Calculated properties

Task: estimate the r2SCAN result for a V(S)^0 center in CoUS3 [Pnma] (8d site (0.17, 0.55, 0.67), S-rich conditions).
Answer: unrelaxed formation energy 2.76 eV and change of net moment 2 μB

Task: estimate the r2SCAN result for a V(Fe)^0 center in ScFeSi [Pnma] (Fe-rich).
Answer: unrelaxed formation energy 2.05 eV and change of net moment 2.7 μB